Computed values

* monoclinic ZrO2 (P21/c), Ca on Zr's site next to N on O's site, charge +3, at a 3-fold site of O, C1 symmetry, local vibrational mode: the highest of 3, mainly a stretch of O-N: HSE06 at r²SCAN's lattice (remark: its lab check passed, but had no case like this; the structure may be metastable in r2SCAN) ω_harm 1504 cm-1
* bilayer of a-HfO2 on top of a-InGa3Zn2O8, Zn atom (bonded to 4 O at 1.94 to 2.09 Å; 4.7 Å from the defect's centre; 0.5 Å into the amorphous InGa3Zn2O8 from the interface) at an O vacancy with added H (charge +3; 4.2 Å into the amorphous InGa3Zn2O8 from the interface) in a stack: PBEsol ΔSCF on HSE06 geometries (remark: atoms' shifts narrowly missed their lab check; one small model of the interface; includes a wider rearrangement of the stack; atoms move off their sites; the passivant doesn't stay bonded at the defect) Zn 2p BE shift (reference: mean peak position inside the amorphous InGa3Zn2O8, defect absent) 0.31 eV, zinc 2p chemical shift excluding final-state screening, referred to the average photoemission line inside the amorphous InGa3Zn2O8 film without the defect 0.37 eV, final-state term in ΔEB(Zn 2p), taking the interior mean of the defect-free amorphous InGa3Zn2O8 as zero -0.06 eV
* Br-covered Al(100) at a coverage of 3.1 Br atoms/nm², starting from the clean surface, 1.27 nm² cell: r²SCAN+rVV10 (remark: a rebuilt layer, which a real surface needn't reach) mean net Bader charge before modification, lifted surface Al atoms bonded to 1 added Br atoms 0.00 e, mean interatomic distance r(Al–Al) in the intact back bonds before the surface is modified, for a lifted surface Al that goes on to bind 1 added Br 2.821 Å, average length of the intact Al–Al back bonds after surface modification, for a lifted surface Al bonded to 1 added Br 2.656 Å
* NH2-terminated α-cristobalite SiO2(101) at 4.9 NH2 nm⁻², etch step (*O)SiF3 + HF(g) + HF(g) → *OH + HF(g) + SiF4(g) (HF breaking the last Si-O back bond, with a second HF as the proton's relay; once the site has reacted with 2 HF), 1.63 nm² cell: rev-vdW-DF2//r²SCAN+rVV10 (remark: not checked against measurements; the surface is metastable, as it has a lower form) E(separated products) − E(separated reactants) 0.09 eV, energy of reaction for the most favourable site examined, with reactants and products at infinite separation -0.08 eV, adsorbed product complex energy with respect to the isolated reactants -0.91 eV
* rutile SnO2, Mn atom occupying a Sn lattice site, charge -1, spin 2, about C2h symmetry, nucleus: Sn with 6 O at 2.04 to 2.08 Å, 3.69 Å from the atom with the most spin, mean of 4 alike: HSE (remark: the isotropic part lacks core polarization) a_iso(¹¹⁹Sn) -24.9 MHz, ¹¹⁹Sn dipolar hyperfine coupling T (A∥ = a_iso + 2T) -1.03 MHz
* single Pb atom on free-standing ML 1T-HfS2 with a top-bottom S vacancy pair at the shortest possible separation: rev-vdW-DF2 on r²SCAN+rVV10 geometries (remark: the same calculation in r2SCAN+rVV10 missed its lab check) Eb at the lowest-energy site, relative to the free atom (positive = bound) 2.84 eV, relative energy of the permeation transition state (reference: isolated atom) -1.53 eV, energy relative to an adatom on the pristine sheet at its deepest site -0.67 eV, transition-state energy of through-layer migration, adatom on the pristine layer as reference 0.65 eV
* bare Pt(111), C atom (in C11H10Co2O5; bonded to H, C and Co, and to Pt of the surface) of the adsorbed product of the step CCTBA → CO* + C11H10Co2O5* (CCTBA dissociates at its Co-C bond), coverage 0.94 per nm²: RPBE ΔSCF on r²SCAN+rVV10 geometries (remark: its lab check passed, but had no case like this; the program warned about the relaxation's electronic state; the product may have lower forms) binding energy of the C 1s photoemission line (zero at the Fermi level, calibrated using one measured line) 283.54 eV
* RhSi (No. 62), interstitial I, most stable site, I taken from I2 gas: r²SCAN+rVV10 on rescaled r²SCAN geometries (remark: not checked against measurements; the lowest interstitial has a host atom off its site, which may take a high barrier to reach; the small cell strains the interstitial, raising its energy) solution energy without ZPE correction 5.81 eV, zero-point-corrected dissolution energy (zero-point term from r²SCAN) 5.84 eV
* hydroxylated ZnO (wurtzite) (0001), 5.6 bridging OH/nm^2, reaction O-InMe(dmp)* + H2O → O-In(OH)(dmp)* + CH4 (co-reactant's ligand exchange; following O-H* + InMe2(dmp) → O-InMe(dmp)* + CH4; the grafted In is bonded to one O and one OH of the surface; dmp = 3-dimethylaminopropyl), 1.08 nm² cell: r²SCAN+rVV10 (remark: this method missed its lab check on barriers; a higher saddle may lie on the way; other bonds change too; the polar slab has an unscreened field; the reference surface relaxed to a lower form) barrier height referenced to the adsorbed state 1.44 eV, energy of the transition state above the separated reactants 0.36 eV, reverse activation energy from the adsorbed products 1.06 eV, overall activation energy, largest rise from any state to a later one, with desorption included 1.44 eV
* bilayer MgCl2 (parallel, AbC BcA stacking), sites lettered from the bottom, anions in capitals: r²SCAN+rVV10 d_int (distance between the layers' facing atomic planes) 3.131 Å, interlayer shear frequency ωS in the rigid-layer model 19.8 cm-1, rigid-layer compressional mode frequency 42.4 cm-1
* beta-Ga2O3 (No. 12), N-S pair (N_O–S_O), charge +3, at a 3-fold site of O, C1 symmetry, local vibrational mode: the only one, shared by the defect's N and S: r²SCAN kinetic energy distribution (KED) fraction for the N atom in the defect 0.67, kinetic energy distribution (KED) fraction for the S atom in the defect 0.28
* shorted FeCAP made of (001)-oriented Pca21 Hf0.5Zr0.5O2 and (111)-oriented, titanium-terminated TiN electrodes, 8 cation planes thick, ordered alloy, rock-salt TiN strained to fit the film, abrupt single-domain model, polarization counted from cubic fluorite, with 1/2 O removed and 1/2 N added for each outermost cation at its top interface, polarized toward the top interface: r²SCAN+rVV10 (remark: the same calculation in HSE06 missed its lab check; the film became distorted at an interface) n-type SBH (polarization away from the interface) 0.99 eV, n-type Schottky barrier with polarisation pointing towards the interface 0.54 eV, p-type Schottky barrier with polarisation pointing away from the interface 3.60 eV, hole barrier Φh at the interface with positive bound polarization charge 4.05 eV
* fluorinated monoclinic HfO2(-111) surface (18.3 F/nm²), surface Hf atom (bonded to 4 F and O, and to O and C of the adsorbate; 0.2 Å below the adsorbate-free surface's top heavy atom) beside intact adsorbed AlMe2(OiPr), coverage 0.76 per nm²: r²SCAN on r²SCAN+rVV10 geometries (remark: the surface is metastable, as it has a lower form; a bond of the surface opens; less sure, as electrons probably drifted into a level that the hole pulls down) Q_Bader of Hf (final state, incl. core-hole charge) 2.90 e
* O vacancy with 2 H atoms added near the interface between amorphous Al2O3 and β-Ga2O3(-201), 0.7 Å into the amorphous Al2O3 from interface 2: TASK (remark: one site in one model; the passivant doesn't stay bonded at the defect; its depth differs with its charge; the same calculation in HSE06 missed its lab check) (+4/+2) charge-state transition level above the valence-band edge of β-Ga2O3 2.18 eV
* amorphous phase of In-Ga-Zn-O with 1:4:1 cation stoichiometry, Ga atom (bonded to 4 O; to 5 O without the defect; 3.21 Å from the defect) at an O vacancy (charge 0; the missing O was bonded to 1 In, 1 Ga and 1 Zn; nearest metals In at 2.3 Å, Zn at 2.3 Å, Ga at 2.6 Å, Ga at 2.6 Å and Zn at 3.2 Å): r²SCAN (remark: such values missed their lab check; a learned potential made the glass; it may ionize in a larger cell; includes a lasting rearrangement of the glass) ⁷¹Ga quadrupolar coupling constant C_Q -19.0 MHz, asymmetry parameter of the nuclear quadrupole interaction 0.81
* GaN in the flat-layer P6_3/mmc-type hexagonal structure (planarity imposed), with Ca on 8.33% and Si on 8.33% of cation sites, clamped to the wurtzite phase's (0001) plane at -2% biaxial strain, one quasi-random Ga40Ca4Si4N48 cell: HSE06 on r²SCAN+rVV10 geometries (remark: this method missed its lab check) computed bandgap (counting any defect levels) 2.40 eV